Relaxed structures from a DFT study of these cases:
- the reaction Y* + CH3COOH(g) → Y(CH3COO)* + H* (on O) at a top Y atom (originally bonded to 5 O) on bare bixbyite Y2O3(111)
- a top Y atom (originally bonded to 5 O) carrying 1 CH3COO (the surface has 1 H on its O atoms) on bare bixbyite Y2O3(111)

They can include metastable forms and reference structures, such as a clean host or a free molecule. Learned potentials proposed many of the starting structures, and made any amorphous part.

A slab (C2H4O74Y48), relaxed in r2SCAN+rVV10 with the first 40 atoms held:
128
Lattice="14.9658 0 0 -7.4829 12.9608 0 0 0 27.5" pbc="T T F"
O -0.028 6.558 6
O -1.793 9.699 6
O 1.81 9.658 6
O 3.585 6.307 6.317
O -3.818 6.697 6.316
O 0.222 12.912 6.317
O 9.199 3.11 6.449
O 7.665 6.412 6.45
O 10.955 0.029 6.457
O 5.573 3.434 6.451
O 2.027 3.454 6.459
O 9.457 9.473 6.458
Y -0.003 8.639 6.75
Y 7.278 2.026 6.811
Y 9.565 5.29 6.811
Y 5.596 5.64 6.811
Y -1.866 5.791 6.893
Y 3.394 8.45 6.894
Y -1.538 11.675 6.894
Y 11.103 2.109 7.04
Y 3.754 2.286 7.041
Y 1.62 5.534 7.039
Y 7.582 8.562 7.041
Y -3.504 8.785 7.039
Y 1.873 11.597 7.039
Y 0.318 2.337 7.259
Y -5.621 11.512 7.259
Y 5.294 12.068 7.259
O 1.976 0.774 7.368
O 13.301 1.325 7.368
O 7.161 10.857 7.368
O 5.379 0.816 7.641
O 11.563 4.25 7.64
O 5.496 7.889 7.642
O -0.355 4.382 7.806
O 3.86 10.463 7.805
O -3.515 11.071 7.805
O -1.696 7.598 8.076
O 1.743 7.694 8.076
O -0.058 10.624 8.076
O 7.544 2.295 8.975
O 5.676 5.284 8.974
O 9.206 5.41 8.975
O 11.004 1.912 9.207
O 3.622 2.476 9.213
O 7.818 8.573 9.214
O 1.998 5.131 9.35
O 0.276 2.104 9.448
O -4.052 8.652 9.36
O -5.803 11.646 9.438
O 2.046 12.133 9.355
O 5.509 12.154 9.445
Y 2.138 0.873 9.831
Y 5.601 1.322 9.832
Y 10.998 4.167 9.809
Y 5.848 7.454 9.809
Y 7.172 10.664 9.83
Y 13.109 1.397 9.86
Y 0 4.322 9.998
Y 7.477 4.319 10.022
Y -3.742 10.798 10.016
Y 3.735 10.795 10.016
Y 9.115 1.201 10.209
Y 3.946 4.473 10.203
Y 1.826 7.232 10.201
Y 9.379 7.297 10.225
Y -2.144 7.763 10.198
Y 0.311 10.935 10.209
O -0.297 6.525 10.603
O 1.991 9.435 10.61
O -1.692 9.942 10.587
O -2.009 3.51 10.677
O 5.447 9.461 10.68
O -3.441 12.94 10.683
O 11.335 6.152 10.822
O 3.958 6.736 10.818
O 7.193 0.056 10.852
O 5.726 3.249 11.023
O 9.273 3.41 11.071
O 7.405 6.361 11.061
O 1.678 1.025 11.956
O 13.094 0.968 12.025
O 7.533 10.972 11.96
O 0.344 4.244 12.226
O -3.968 10.527 12.237
O 3.617 11.12 12.239
O 9.581 0.895 12.308
O 3.379 4.374 12.374
O 9.584 7.808 12.402
O 0.312 10.692 12.612
O 1.65 7.303 12.683
O -1.986 7.851 12.681
Y -0.332 6.306 12.777
Y 2.18 9.52 12.803
Y -1.854 10.09 12.768
Y -1.533 3.107 12.921
Y 11.197 6.336 12.99
Y 3.852 6.512 12.987
Y 5.615 9.969 12.991
Y -3.958 12.804 12.997
Y 7.529 0.007 13.089
Y 1.874 2.827 13.135
Y 9.023 9.922 13.139
Y 11.464 0.06 13.242
Y 5.366 3.335 13.189
Y 7.683 6.599 13.228
Y 9.245 2.966 13.284
Y 7.463 12.941 13.281
O 7.228 2.207 13.42
O -2.042 5.142 13.572
O 9.383 5.181 13.616
O 5.758 5.511 13.572
O 4.015 8.586 13.57
O -1.926 12.136 13.557
O 3.794 1.929 13.73
O 7.266 8.675 13.721
O 0.028 2.069 14.03
O 11.471 2.368 13.965
O -5.699 11.9 14.028
O 5.669 11.899 14.05
O 1.857 12.573 14.793
H 11.454 2.607 14.898
O 9.279 1.745 15.458
C 9.372 0.527 15.706
C 9.549 0.06 17.126
H 3.005 12.47 17.207
H 1.268 12.321 17.378
H 9.546 0.896 17.819

A slab (C2H4O74Y48), relaxed in r2SCAN+rVV10 with the first 40 atoms held:
128
Lattice="14.9658 0 0 -7.4829 12.9608 0 0 0 27.5" pbc="T T F"
O -0.028 6.558 6
O -1.793 9.699 6
O 1.81 9.658 6
O 3.585 6.307 6.317
O -3.818 6.697 6.316
O 0.222 12.912 6.317
O 9.199 3.11 6.449
O 7.665 6.412 6.45
O 10.955 0.029 6.457
O 5.573 3.434 6.451
O 2.027 3.454 6.459
O 9.457 9.473 6.458
Y -0.003 8.639 6.75
Y 7.278 2.026 6.811
Y 9.565 5.29 6.811
Y 5.596 5.64 6.811
Y -1.866 5.791 6.893
Y 3.394 8.45 6.894
Y -1.538 11.675 6.894
Y 11.103 2.109 7.04
Y 3.754 2.286 7.041
Y 1.62 5.534 7.039
Y 7.582 8.562 7.041
Y -3.504 8.785 7.039
Y 1.873 11.597 7.039
Y 0.318 2.337 7.259
Y -5.621 11.512 7.259
Y 5.294 12.068 7.259
O 1.976 0.774 7.368
O 13.301 1.325 7.368
O 7.161 10.857 7.368
O 5.379 0.816 7.641
O 11.563 4.25 7.64
O 5.496 7.889 7.642
O -0.355 4.382 7.806
O 3.86 10.463 7.805
O -3.515 11.071 7.805
O -1.696 7.598 8.076
O 1.743 7.694 8.076
O -0.058 10.624 8.076
O 7.545 2.295 8.975
O 5.676 5.285 8.974
O 9.206 5.41 8.974
O 11.003 1.912 9.207
O 3.622 2.476 9.212
O 7.819 8.572 9.214
O 1.998 5.131 9.35
O 0.276 2.104 9.448
O -4.052 8.652 9.36
O -5.803 11.646 9.438
O 2.046 12.132 9.355
O 5.509 12.154 9.445
Y 2.138 0.873 9.831
Y 5.601 1.322 9.832
Y 10.999 4.167 9.809
Y 5.849 7.454 9.808
Y 7.172 10.664 9.83
Y 13.109 1.398 9.859
Y 0.001 4.322 9.998
Y 7.478 4.319 10.022
Y -3.742 10.798 10.016
Y 3.735 10.794 10.015
Y 9.114 1.201 10.209
Y 3.946 4.473 10.202
Y 1.826 7.232 10.201
Y 9.379 7.297 10.226
Y -2.144 7.763 10.198
Y 0.312 10.935 10.209
O -0.297 6.524 10.603
O 1.991 9.435 10.611
O -1.692 9.942 10.587
O -2.008 3.51 10.677
O 5.447 9.461 10.68
O -3.441 12.94 10.682
O 11.335 6.152 10.822
O 3.958 6.736 10.818
O 7.193 0.057 10.851
O 5.726 3.249 11.022
O 9.273 3.41 11.071
O 7.405 6.362 11.061
O 1.678 1.025 11.956
O 13.095 0.968 12.024
O 7.534 10.971 11.96
O 0.345 4.244 12.226
O -3.968 10.527 12.237
O 3.617 11.12 12.239
O 9.582 0.894 12.308
O 3.379 4.373 12.374
O 9.585 7.807 12.402
O 0.312 10.692 12.612
O 1.65 7.303 12.684
O -1.986 7.851 12.682
Y -0.332 6.305 12.777
Y 2.18 9.52 12.804
Y -1.853 10.09 12.769
Y -1.532 3.107 12.92
Y 11.198 6.335 12.991
Y 3.852 6.512 12.986
Y 5.615 9.969 12.99
Y -3.958 12.804 12.997
Y 7.527 0.008 13.092
Y 1.875 2.827 13.134
Y 9.023 9.92 13.14
Y 11.467 0.062 13.238
Y 5.366 3.335 13.188
Y 7.683 6.598 13.228
Y 9.244 2.966 13.285
Y 7.464 12.94 13.281
O 7.228 2.207 13.422
O -2.042 5.142 13.571
O 9.383 5.18 13.616
O 5.757 5.51 13.572
O 4.016 8.585 13.57
O -1.927 12.135 13.558
O 3.794 1.929 13.73
O 7.266 8.675 13.721
O 0.028 2.069 14.029
O 11.472 2.367 13.963
O -5.7 11.9 14.028
O 5.669 11.899 14.049
O 1.842 12.579 14.796
H 11.451 2.605 14.897
O 9.285 1.751 15.459
C 9.382 0.533 15.707
C 9.585 0.067 17.124
H 2.966 12.363 17.169
H 1.234 12.44 17.43
H 9.715 0.906 17.801

A slab (C2H4O74Y48), relaxed in r2SCAN+rVV10 with the first 40 atoms held:
128
Lattice="14.9658 0 0 -7.4829 12.9608 0 0 0 27.5" pbc="T T F"
O -0.028 6.558 6
O -1.793 9.699 6
O 1.81 9.658 6
O 3.585 6.307 6.317
O -3.818 6.697 6.316
O 0.222 12.912 6.317
O 9.199 3.11 6.449
O 7.665 6.412 6.45
O 10.955 0.029 6.457
O 5.573 3.434 6.451
O 2.027 3.454 6.459
O 9.457 9.473 6.458
Y -0.003 8.639 6.75
Y 7.278 2.026 6.811
Y 9.565 5.29 6.811
Y 5.596 5.64 6.811
Y -1.866 5.791 6.893
Y 3.394 8.45 6.894
Y -1.538 11.675 6.894
Y 11.103 2.109 7.04
Y 3.754 2.286 7.041
Y 1.62 5.534 7.039
Y 7.582 8.562 7.041
Y -3.504 8.785 7.039
Y 1.873 11.597 7.039
Y 0.318 2.337 7.259
Y -5.621 11.512 7.259
Y 5.294 12.068 7.259
O 1.976 0.774 7.368
O 13.301 1.325 7.368
O 7.161 10.857 7.368
O 5.379 0.816 7.641
O 11.563 4.25 7.64
O 5.496 7.889 7.642
O -0.355 4.382 7.806
O 3.86 10.463 7.805
O -3.515 11.071 7.805
O -1.696 7.598 8.076
O 1.743 7.694 8.076
O -0.058 10.624 8.076
O 7.548 2.285 8.985
O 5.672 5.265 8.983
O 9.202 5.399 8.977
O 10.992 1.903 9.217
O 3.641 2.488 9.222
O 7.82 8.568 9.21
O 0.285 2.115 9.446
O 2.004 5.14 9.368
O -4.06 8.648 9.352
O -5.807 11.657 9.433
O 2.03 12.134 9.356
O 5.513 12.155 9.433
Y 2.136 0.882 9.832
Y 5.597 1.313 9.833
Y 11.013 4.158 9.803
Y 5.85 7.459 9.809
Y 7.17 10.67 9.826
Y 13.123 1.4 9.863
Y -0.007 4.327 10.02
Y 7.484 4.322 10.01
Y -3.757 10.797 10.007
Y 3.735 10.787 10.006
Y 9.097 1.172 10.233
Y 3.935 4.49 10.208
Y 1.82 7.271 10.221
Y 9.379 7.297 10.227
Y -2.15 7.756 10.194
Y 0.297 10.918 10.203
O -0.292 6.54 10.609
O 1.986 9.464 10.64
O -1.718 9.936 10.571
O -2.017 3.511 10.686
O 5.461 9.455 10.665
O -3.447 12.943 10.676
O 11.326 6.149 10.821
O 3.953 6.749 10.819
O 7.167 0.052 10.862
O 5.784 3.222 11.106
O 9.278 3.386 11.073
O 7.4 6.351 11.062
O 13.175 0.938 11.992
O 1.691 1.052 11.959
O 7.542 10.981 11.953
O 0.347 4.265 12.237
O -3.996 10.54 12.22
O 3.688 11.16 12.166
O 9.441 0.844 12.393
O 3.392 4.396 12.392
O 9.576 7.822 12.396
O 0.239 10.67 12.571
O 1.652 7.361 12.717
O -2.003 7.856 12.666
Y -0.321 6.317 12.787
Y -1.908 10.071 12.751
Y 2.219 9.657 12.879
Y -1.633 3.093 12.996
Y 11.207 6.359 12.992
Y 3.822 6.585 12.991
Y 5.625 10.013 12.976
Y -3.976 12.824 12.993
Y 1.831 2.848 13.145
Y 9.015 9.934 13.145
Y 0.044 12.813 13.117
Y 11.506 0.121 13.226
Y 9.454 3.011 13.222
Y 5.278 3.424 13.201
Y 7.677 6.619 13.226
Y 14.947 0.001 13.278
O -1.963 12.129 13.55
O -2.039 5.182 13.573
O 9.384 5.204 13.603
O 5.728 5.553 13.603
O 4.029 8.637 13.565
O 3.791 1.964 13.749
O 7.262 8.688 13.72
O 11.382 2.33 13.764
O 7.274 2.271 13.865
O 0.013 2.08 14.042
O -5.692 11.912 14.029
O 5.685 11.928 14.054
O 2.241 11.59 14.505
H 7.232 2.034 14.801
O 8.274 0.029 15.421
C 1.765 12.208 15.525
H 3.511 12.097 16.745
C 2.431 11.981 16.851
H 2.261 10.946 17.157
H 2.042 12.654 17.61

A slab (C2H4O74Y48), relaxed in r2SCAN+rVV10 with the first 40 atoms held:
128
Lattice="14.9658 0 0 -7.4829 12.9608 0 0 0 27.5" pbc="T T F"
O -0.028 6.558 6
O -1.793 9.699 6
O 1.81 9.658 6
O 3.585 6.307 6.317
O -3.818 6.697 6.316
O 0.222 12.912 6.317
O 9.199 3.11 6.449
O 7.665 6.412 6.45
O 10.955 0.029 6.457
O 5.573 3.434 6.451
O 2.027 3.454 6.459
O 9.457 9.473 6.458
Y -0.003 8.639 6.75
Y 7.278 2.026 6.811
Y 9.565 5.29 6.811
Y 5.596 5.64 6.811
Y -1.866 5.791 6.893
Y 3.394 8.45 6.894
Y -1.538 11.675 6.894
Y 11.103 2.109 7.04
Y 3.754 2.286 7.041
Y 1.62 5.534 7.039
Y 7.582 8.562 7.041
Y -3.504 8.785 7.039
Y 1.873 11.597 7.039
Y 0.318 2.337 7.259
Y -5.621 11.512 7.259
Y 5.294 12.068 7.259
O 1.976 0.774 7.368
O 13.301 1.325 7.368
O 7.161 10.857 7.368
O 5.379 0.816 7.641
O 11.563 4.25 7.64
O 5.496 7.889 7.642
O -0.355 4.382 7.806
O 3.86 10.463 7.805
O -3.515 11.071 7.805
O -1.696 7.598 8.076
O 1.743 7.694 8.076
O -0.058 10.624 8.076
O 7.533 2.299 8.981
O 5.672 5.274 8.98
O 9.201 5.405 8.978
O 11.002 1.905 9.207
O 3.635 2.485 9.217
O 7.819 8.568 9.213
O 2.036 12.125 9.343
O 0.29 2.115 9.444
O 1.999 5.137 9.361
O -4.059 8.652 9.36
O -5.804 11.655 9.436
O 5.51 12.153 9.436
Y 2.137 0.878 9.836
Y 5.592 1.312 9.824
Y 13.13 1.403 9.849
Y 11.006 4.155 9.813
Y 5.849 7.46 9.809
Y 7.173 10.668 9.831
Y -0.012 4.325 10.017
Y 7.489 4.33 10.01
Y -3.751 10.8 10.016
Y 3.736 10.791 10.012
Y 9.113 1.177 10.203
Y 3.936 4.489 10.197
Y 1.815 7.255 10.208
Y 9.38 7.298 10.232
Y -2.149 7.761 10.2
Y 0.302 10.934 10.205
O -0.298 6.535 10.606
O 1.985 9.452 10.626
O -1.705 9.944 10.58
O -2.018 3.507 10.683
O 5.457 9.457 10.672
O -3.443 12.944 10.685
O 11.328 6.149 10.822
O 3.952 6.749 10.817
O 7.177 0.064 10.862
O 5.743 3.242 11.084
O 9.272 3.382 11.079
O 7.396 6.354 11.07
O 13.221 0.927 11.971
O 1.7 1.038 11.965
O 7.556 10.96 11.958
H 7.025 2.424 12.174
O 0.34 4.261 12.233
O -3.972 10.541 12.236
O 3.66 11.123 12.203
O 9.542 0.806 12.293
O 3.369 4.399 12.385
O 9.579 7.805 12.407
O 0.281 10.685 12.585
O 1.649 7.347 12.698
O -1.998 7.86 12.671
Y -0.332 6.311 12.784
Y 2.199 9.599 12.834
Y -1.876 10.088 12.762
Y -1.628 3.086 12.99
Y 11.2 6.336 12.996
Y 3.819 6.586 12.988
Y 5.627 9.99 12.987
Y -3.953 12.823 13.012
O 7.183 2.272 13.127
Y 1.809 2.837 13.145
Y 0.101 12.87 13.127
Y 11.549 0.125 13.172
Y 5.199 3.451 13.24
Y 7.681 6.595 13.234
Y 9.029 9.919 13.151
Y 9.451 2.941 13.272
Y 7.483 12.944 13.279
O -2.037 5.174 13.576
O 9.385 5.165 13.607
O 5.708 5.56 13.629
O 4.016 8.627 13.585
O -1.918 12.145 13.571
O 7.27 8.669 13.724
O 3.75 1.969 13.793
O 11.419 2.301 13.758
O 0.007 2.064 14.045
O -5.672 11.9 14.033
O 5.699 11.908 14.041
O 1.992 12.099 14.655
O 8.662 1.151 15.059
C 9.458 0.21 15.35
H 3.763 12.622 16.413
C 10.417 0.364 16.495
H 10.781 1.389 16.538
H 9.877 0.157 17.422

A slab (C2H4O74Y48), relaxed in r2SCAN+rVV10 with the first 40 atoms held:
128
Lattice="14.9658 0 0 -7.4829 12.9608 0 0 0 27.5" pbc="T T F"
O -0.028 6.558 6
O -1.793 9.699 6
O 1.81 9.658 6
O 3.585 6.307 6.317
O -3.818 6.697 6.316
O 0.222 12.912 6.317
O 9.199 3.11 6.449
O 7.665 6.412 6.45
O 10.955 0.029 6.457
O 5.573 3.434 6.451
O 2.027 3.454 6.459
O 9.457 9.473 6.458
Y -0.003 8.639 6.75
Y 7.278 2.026 6.811
Y 9.565 5.29 6.811
Y 5.596 5.64 6.811
Y -1.866 5.791 6.893
Y 3.394 8.45 6.894
Y -1.538 11.675 6.894
Y 11.103 2.109 7.04
Y 3.754 2.286 7.041
Y 1.62 5.534 7.039
Y 7.582 8.562 7.041
Y -3.504 8.785 7.039
Y 1.873 11.597 7.039
Y 0.318 2.337 7.259
Y -5.621 11.512 7.259
Y 5.294 12.068 7.259
O 1.976 0.774 7.368
O 13.301 1.325 7.368
O 7.161 10.857 7.368
O 5.379 0.816 7.641
O 11.563 4.25 7.64
O 5.496 7.889 7.642
O -0.355 4.382 7.806
O 3.86 10.463 7.805
O -3.515 11.071 7.805
O -1.696 7.598 8.076
O 1.743 7.694 8.076
O -0.058 10.624 8.076
O 7.554 2.278 8.981
O 5.665 5.276 8.974
O 9.205 5.404 8.971
O 11.001 1.912 9.216
O 3.63 2.479 9.219
O 7.82 8.569 9.209
O 1.998 5.142 9.365
O -4.06 8.647 9.35
O -5.806 11.653 9.435
O 2.045 12.138 9.364
O 5.514 12.155 9.443
O 0.273 2.106 9.454
Y 2.139 0.878 9.834
Y 5.608 1.316 9.843
Y 10.998 4.164 9.804
Y 5.846 7.45 9.806
Y 7.173 10.664 9.823
Y 13.104 1.391 9.881
Y 0.004 4.331 9.998
Y 7.471 4.318 10.003
Y -3.752 10.795 10.009
Y 3.733 10.772 9.998
Y 9.118 1.191 10.242
Y 3.939 4.478 10.22
Y 1.826 7.269 10.225
Y 9.376 7.296 10.218
Y -2.148 7.76 10.189
Y 0.301 10.926 10.211
O -0.292 6.533 10.616
O 1.996 9.459 10.642
O -1.721 9.932 10.561
O -2.009 3.516 10.683
O 5.465 9.449 10.665
O -3.438 12.94 10.686
O 11.332 6.149 10.815
O 3.953 6.743 10.828
O 7.209 0.065 10.891
O 5.743 3.243 11.047
O 9.259 3.409 11.064
O 7.402 6.356 11.051
O 1.677 1.036 11.961
O 7.539 10.982 11.954
O 13.063 0.988 12.06
O 0.335 4.244 12.24
O -3.983 10.539 12.229
O 3.696 11.122 12.17
O 9.575 0.927 12.391
O 3.377 4.38 12.392
O 9.584 7.822 12.388
O 0.233 10.655 12.513
O 1.632 7.346 12.728
O -2 7.839 12.682
Y -0.33 6.32 12.787
Y -1.878 10.075 12.751
Y -1.514 3.108 12.919
Y 2.186 9.656 12.893
Y 11.192 6.35 12.976
Y 3.826 6.545 12.998
Y 5.632 9.961 12.97
Y -3.949 12.804 13.003
Y 1.881 2.83 13.146
Y 9.024 9.931 13.139
Y 0.081 12.886 13.134
Y 5.37 3.336 13.208
Y 7.67 6.61 13.216
Y 9.178 3.007 13.258
Y 3.944 12.922 13.282
Y 7.458 12.944 13.28
O 7.24 2.176 13.537
O -2.064 5.125 13.59
O 9.372 5.203 13.575
O 5.749 5.52 13.572
O 4.014 8.617 13.57
O -1.923 12.114 13.58
O 3.799 1.932 13.736
O 7.275 8.68 13.72
O 0.028 2.074 14.049
O -5.699 11.912 14.029
O 11.511 2.338 14.14
O 5.686 11.88 14.061
O 2.022 11.834 14.356
H 2.006 11.73 15.312
C 11.113 2.64 15.353
O 9.904 2.702 15.602
H 12.607 3.902 16.096
H 12.984 2.2 16.287
C 12.176 2.931 16.361
H 11.763 2.972 17.364
